Calculated properties

compound; symmetry; functional; result; experiment
LiGdMo2O8; P2/c; r2SCAN+U; calculated minimum direct band gap 3.47 eV; -
hausmannite (Mn3O4); -; hybrid DFT (HSE06); "calculated minimum direct band gap 2.95 eV; crystallographic density D_x 4.83 g cm⁻³; E_compound − E_competing phases -70 meV per atom"; density 4856 kg/m³ (tetragonal, 293 K)
K5AgI4; I4/m; hybrid DFT (HSE06); calculated minimum direct band gap 3.24 eV; -
perovskite CaHfS3; -; hybrid DFT (HSE06); calculated minimum direct band gap 2.34 eV; -